triclinic Bi3Sb3Se4Te5 (space group P1, triclinic), neutral Bi on the Te site (Bi_Te) (next to 1 Bi and 2 Sb), pure-element reservoirs, 30-atom supercell
functional: PET-OMAD-S+D3(BJ) (machine-learned potential)
E_f: 0.36 eV

SiGe3O8 (space group C2)
functional: PBE+D3
remark: doubtful: it includes the strain energy of another functional's geometry
excess enthalpy over a mechanical mixture of P41212 SiO2 and P41212 GeO2: 6.884 meV per atom

orthorhombic Al2N3Ru(010) (space group Pmmn, orthorhombic), 4.2 Å thick layer
functional: GGA-PBEsol
calculated VBM–CBM gap: 0.00 eV

NiY, (001) surface slab, approximately 11 Å thick, with Si on the outermost Ni sites
functional: GGA-PBE
electron work function: 3.30 eV

monoclinic Ir5Ru(100) (space group C2/m, monoclinic), 4.4 Å thick layer
functional: LDA
N(E) within ~0.2 eV of E_F: 1.347 states/eV per atom

Hg2SSe (space group P-4m2), neutral Hg-on-S antisite, 32-atom cell, from the pure elements
functional: SevenNet-0 (machine-learned potential)
E_f: 0.60 eV

cubic Ag3Pb (space group Fm-3m, cubic)
functional: GGA-PBE
volume: 20.8 A^3/atom

GeSiO4 (space group I41md)
functional: PBE0
calculated direct gap E_g,dir: 5.832 eV

B20 NiSi(001) (space group P213, cubic), 6.8 Å thick layer
functional: vdW-DF-cx
remark: doubtful: it includes the strain energy of another functional's geometry
E_surf: 1.41 J/m^2

marcasite-type RuSb2 (space group Pnnm), Sn substituting for Sb, 1 in 16
functional: GGA-PBEsol
lattice constant a: 5.976 Å
b: 6.655 Å
cell length c: 3.174 Å
average distance from the dopant site to its 6 nearest neighbors: 2.873 Å
relative change in volume per atom: 0.200 %

monoclinic MnS2Zn (space group Cm, monoclinic)
functional: GGA-PBE
maximum atom-resolved spin moment: 3.893 Bohr magnetons

mackinawite (FeS) (space group P4/nmm)
functional: rVV10
enthalpy of formation: -0.56 eV/atom
measured: FeS (α, iron-rich pyrrhotite): formation enthalpy = -100 kJ/mol